Calculated properties

Within HSE06 on r²SCAN geometries, an O atom (bonded to 1 Ga and 3 Zn; 2.89 Å from the defect) at an O vacancy holding one H (charge +1; as H on metal; the missing O was bonded to 4 Zn; nearest metals Zn at 1.8 Å, Zn at 2.0 Å, Zn at 2.5 Å, Zn at 3.0 Å and Ga at 3.0 Å) in amorphous gallium zinc oxide with an atomic Ga:Zn ratio of 1:2 (remark: such values missed their lab check; a learned potential made the glass) is found to have a quadrupole coupling C_Q of ¹⁷O of 1.99 MHz.
An O atom (bonded to 4 Zn at 1.93 to 1.98 Å) in amorphous In-Ga-Zn oxide (In:Ga:Zn = 1:1:4) (defect-free, quenched sample 2) was studied in LAK on r²SCAN geometries (remark: such values missed their lab check; a learned potential made the glass), where its quadrupole coupling C_Q of ¹⁷O equals -2.24 MHz.
Within LAK on r²SCAN geometries, an O atom (bonded to 2 Ga and 2 Zn; 3.79 Å from the defect) at an O vacancy (charge +2; the missing O was bonded to 2 In and 2 Zn; nearest metals Zn at 2.2 Å, Zn at 2.4 Å, In at 2.5 Å, In at 2.7 Å and Ga at 2.9 Å) in amorphous InGaZnO_x (In/Ga/Zn molar ratio 2/1/1) (remark: such values missed their lab check; a learned potential made the glass; includes a lasting rearrangement of the glass) is found to have a quadrupole coupling C_Q of ¹⁷O of 2.70 MHz.
An O atom (bonded to 2 In and 1 Ga at 1.84 to 2.21 Å) in InGaZnO₄ (amorphous, low density, 4.75 g/cm³) (quenched sample no. 6, free of defects) was studied in HSE06 on r²SCAN geometries (remark: such values missed their lab check; a learned potential made the glass), where its quadrupole coupling C_Q of ¹⁷O equals 6.49 MHz.
An O atom (of a hydroxyl; neighbours Zn at 1.97 Å (which has 4 O), Zn at 2.17 Å (5 O), Zn at 2.37 Å (5 O); H at 0.985 Å; 0.98 Å from the defect) at interstitial H (charge -1; as a hydroxyl; nearest metals Zn at 2.3 Å, Zn at 2.4 Å, Zn at 2.5 Å, Zn at 2.7 Å and Zn at 2.9 Å) in amorphous In-Zn oxide (In:Zn = 1:3) was studied in r2SCAN (remark: such values missed their lab check; a learned potential made the glass; it may ionize in a larger cell; metals trap two of the electrons, and in HSE06 such forms are almost never as stable as charge +1; includes a lasting rearrangement of the glass; the sign means little, as η is near 1), where its quadrupole coupling C_Q of ¹⁷O equals 5.18 MHz and its field-gradient asymmetry η equals 1.
Within LAK on r²SCAN geometries, an O atom (bonded to 3 Ga at 1.85 to 1.99 Å) (the lower in coupling of 2 such) in amorphous gallium zinc oxide with an atomic Ga:Zn ratio of 5:1 (quenched sample no. 1, free of defects) (remark: such values missed their lab check; a learned potential made the glass) is found to have a quadrupole coupling C_Q of ¹⁷O of 5.31 MHz.
Within r2SCAN, an O atom (bonded to 2 Ga; 2.81 Å from the defect) at an O vacancy (charge 0; the missing O was bonded to 3 Ga; nearest metals Ga at 1.6 Å, Ga at 1.7 Å, Ga at 2.4 Å, Ga at 2.8 Å and Zn at 3.1 Å) in amorphous gallium zinc oxide with an atomic Ga:Zn ratio of 2:1 (remark: such values missed their lab check; a learned potential made the glass; includes a lasting rearrangement of the glass) is found to have a quadrupole coupling C_Q of ¹⁷O of -5.18 MHz and a field-gradient asymmetry η of 0.82.
An O atom (bonded to 2 In and 1 Ga; 2.69 Å from the defect) at an O vacancy holding two H (charge 0; as two H on metals; the missing O was bonded to 2 In and 2 Ga; nearest metals Ga at 2.1 Å, In at 2.1 Å, Ga at 2.2 Å, In at 2.5 Å and Ga at 3.3 Å) in amorphous indium gallium oxide with an atomic In:Ga ratio of 3:1 was studied in LAK on r²SCAN geometries (remark: such values missed their lab check; a learned potential made the glass), where its quadrupole coupling C_Q of ¹⁷O equals 3.95 MHz.
Within LAK on r²SCAN geometries, an O atom (bonded to 3 In and 1 Ga; 3.24 Å from the defect) at interstitial H (charge -1; as H on metal; nearest metals In at 1.8 Å, In at 2.1 Å, In at 2.9 Å, In at 2.9 Å and In at 3.2 Å) in amorphous In-Ga-Zn oxide (In:Ga:Zn = 10:1:1) (remark: such values missed their lab check; a learned potential made the glass; usually not the lowest form at this charge) is found to have a quadrupole coupling C_Q of ¹⁷O of 1.92 MHz.
An O atom (bonded to 2 In and 2 Ga at 1.89 to 2.21 Å) in amorphous InGaZnO_x (In/Ga/Zn molar ratio 1/4/1) (quenched sample no. 2, free of defects) was studied in r2SCAN (remark: such values missed their lab check; a learned potential made the glass), where its quadrupole coupling C_Q of ¹⁷O equals 2.04 MHz and its field-gradient asymmetry η equals 0.43.
Within HSE06 on r²SCAN geometries, an O atom (bonded to 2 In, 1 Ga and 1 Zn at 1.92 to 2.25 Å) in amorphous In-Ga-Zn oxide (In:Ga:Zn = 5:1:6) (defect-free, quenched sample 2) (remark: such values missed their lab check; a learned potential made the glass; the sign means little, as η is near 1) is found to have a quadrupole coupling C_Q of ¹⁷O of 2.96 MHz.
An O atom (bonded to 1 In and 2 Ga; to 2 In and 2 Ga without the defect; 2.27 Å from the defect) at an O vacancy (charge +2; the missing O was bonded to 1 In and 2 Ga; nearest metals Ga at 1.8 Å, In at 2.3 Å, Ga at 2.7 Å, Ga at 2.8 Å and In at 3.2 Å) in amorphous In-Ga oxide (In:Ga = 1:1) was studied in LAK on r²SCAN geometries (remark: such values missed their lab check; a learned potential made the glass; includes a lasting rearrangement of the glass), where its quadrupole coupling C_Q of ¹⁷O equals -3.35 MHz.
Within LAK on r²SCAN geometries, an O atom (bonded to 2 Ga and 1 Zn; 3.76 Å from the defect) at interstitial H (charge +1; as a hydroxyl; nearest metals Ga at 2.3 Å, Zn at 2.5 Å, Zn at 2.9 Å, In at 3.0 Å and In at 3.1 Å) in amorphous InGaZnO_x (In/Ga/Zn molar ratio 2/2/1) (remark: such values missed their lab check; a learned potential made the glass) is found to have a quadrupole coupling C_Q of ¹⁷O of 4.70 MHz.
An O atom (bonded to 2 In, 1 Ga and 1 Zn at 1.91 to 2.28 Å) in amorphous InGaZnO_x (In/Ga/Zn molar ratio 1/3/6) (quenched sample no. 1, free of defects) was studied in r²SCAN with semicore states (remark: such values missed their lab check; a learned potential made the glass; the sign means little, as η is near 1), where its quadrupole coupling C_Q of ¹⁷O equals -2.65 MHz.
An O atom (bonded to 3 Ga; 3.58 Å from the defect) at an O vacancy holding one H (charge -1; as H on metal; the missing O was bonded to 2 In and 2 Zn; nearest metals In at 1.3 Å, In at 1.7 Å, In at 2.8 Å, Zn at 3.8 Å and Ga at 3.8 Å) in amorphous In-Ga-Zn oxide (In:Ga:Zn = 3:1:2) was studied in HSE06 on r²SCAN geometries (remark: such values missed their lab check; a learned potential made the glass; metals trap two of the electrons, and in HSE06 such forms are almost never as stable as charge +1), where its quadrupole coupling C_Q of ¹⁷O equals 6.07 MHz.
An O atom (of a hydroxyl; neighbours Zn at 1.96 Å (which has 3 O), Ga at 1.96 Å (5 O), Zn at 2.24 Å (5 O); H at 1.004 Å; 1.0 Å from the defect) at interstitial H (charge -1; as a hydroxyl; nearest metals Ga at 2.4 Å, Zn at 2.4 Å, Zn at 2.6 Å, Zn at 2.7 Å and Zn at 2.9 Å) in amorphous InGaZnO_x (In/Ga/Zn molar ratio 2/1/2) was studied in HSE06 on r²SCAN geometries (remark: such values missed their lab check; a learned potential made the glass; metals trap two of the electrons, and in HSE06 such forms are almost never as stable as charge +1; includes a lasting rearrangement of the glass; the sign means little, as η is near 1), where its quadrupole coupling C_Q of ¹⁷O equals -4.41 MHz and its field-gradient asymmetry η equals 1.